Simulation summary

VTa$_{2}$N$_{3}$ [No. 190] was studied in PBEsol+DMFT, where its largest lasting moment of a d shell in the paramagnet equals 0.122 μB, its largest instantaneous moment of a d shell equals 1.689 μB and its mass enhancement of the quasiparticles equals 1.203.

Within HSE, Sn$_{2}$Ge$_{5}$C [No. 35] (+0.8% biaxial strain in the (100) plane) is found to have a calculated band gap of 0.00 eV.